With r²SCAN+rVV10, we obtain for C on Mg's site in Mg3CdTe4 [P-43m] (an ordered alloy) a Bader charge on C for defect charge state q = +2 of -0.82 e, a Bader charge on C for defect charge state q = +1 of -0.65 e, a Bader charge on C for defect charge state q = 0 of -0.45 e, a Bader charge on C for defect charge state q = -1 of -1.10 e, a Bader charge on C for defect charge state q = -2 of -1.41 e and a Bader charge on C for defect charge state q = -3 of -1.59 e.
Calculations on the Y–F complex (YLa–FO) in hexagonal La₂O₃ [P3̄m1] (in its lowest form at each charge) with DD-r²SCAN (remark: not checked against measurements) yield a lowest principal value of the elastic dipole tensor for q = -1, EF = E_VBM (positive = expansive) of 2.5 eV, a median eigenvalue of Pij for q = -1 and EF = Ev (positive = lattice expansion) of 5.8 eV and a largest principal value of the elastic dipole tensor in charge state -1 with the Fermi level at the VBM (positive for lattice expansion) of 7.6 eV.
Calculations on SiHI₂* on Si-terminated PtSi(011) (b < a < c) at a preadsorbed Si coverage of 15.8 nm⁻² (1.58 nm² cell) with optB88-vdW//rev-vdW-DF2 (remark: the same calculation in rev-vdW-DF2 missed its lab check on clean surfaces; the surface itself rearranges; the search may have missed a lower arrangement of the layer) yield an energy of formation from HI(g), SiH₄(g) and H₂(g) of -2.77 eV and a change in adsorption energy relative to the clean surface (positive = weaker binding) of -0.05 eV.
Calculations on adsorbed CH₃CH₂CH₂ → adsorbed CH₃CHCH₂ + adsorbed H on η2-CuAl(001) with Al/Cu termination, lattice axes labelled so that b < c < a with r²SCAN+rVV10//rev-vdW-DF2 (remark: the same calculation in rev-vdW-DF2 missed its lab check) yield an energy barrier for the surface reaction from the adsorbed initial state of 1.19 eV.
Calculations on a Sb-on-Al substitution (SbAl) in rhombohedral perovskite LaAlO₃ (net spin 1 μB at charge +1 and 0 μB at charge 0) with DFT (r2SCAN) (remark: one charge is never the lowest (negative U); such barriers missed their lab check, and real ones can be far lower) yield a classical electron capture barrier at charge +1 from the configuration coordinate diagram of 0.05 eV and an Eb,p (classical, CC diagram, q = 0 before capture) of 0.81 eV.
Calculations on Si at the Σ5 (001) twist grain boundary in bcc W (one solute atom per 1.00 nm²) with DFT (r2SCAN) (remark: not checked against measurements) yield a solute segregation energy at the fracture surface, lowest-energy site of both surfaces, relative to a substitutional site in bulk W (negative means attraction to the surface) of -2.98 eV.
With hybrid DFT (HSE06), we obtain for interstitial W in Al8SbAs7 [F-43m] (an ordered alloy) (remark: a lower state may be missing; a further charge may be stable; this method missed its lab check) a highest thermodynamically stable charge state of 2 e and a lowest stable charge state of 0.00 e.
With rev-vdW-DF2, we obtain for one scandium atom incorporated on the nickel sublattice of NiSi at 0.1 Å below the Ni/Si-terminated (010) face (axes b < a < c, Sc relaxes off the site) (remark: this method missed its lab check on pure metals; metastable, as a structure with a displaced host atom lies lower) a ΔE for host + Sc(s) → host with Sc replacing one Ni + Ni(s, ferromagnetic) of -0.74 eV and an energy of segregation from the corresponding site 5.0 Å deep to this site (negative if favorable) of -2.64 eV.